Calculations on Ti3CN (R3m, #160) with GGA-PBEsol yield a DOS within ~0.2 eV of EF of 0.706 states/eV per atom, a spin polarization around the Fermi energy of -0.30 %, a highest spin moment of any atom of 0.057 μB, an orientationally averaged unscreened plasma frequency of 2.966 eV, an unscreened plasma energy in the basal plane of 3.077 eV and a Drude ħω_p (c-axis component) of 2.732 eV.
With GGA-PBEsol, we obtain for WTa3 (P4/mmm, #123) a phonon-limited basal-plane resistivity at 300 K of 9.785 μΩ-cm, a ρc (phonon-limited, 300 K) of 11.05 μΩ-cm, an electron-phonon mass enhancement parameter λ of 0.651 and a 300 K electron mean free path of 5.746 nm.
With PET-OMAD-S (machine-learned potential), we obtain for Na8SO3 (Pm-3m, #221) a mean atomic volume of 16 A^3/atom.
Calculations on BAlN2 (R-3m, #166) with GGA-PBEsol yield a calculated Eg^dir of 3.399 eV.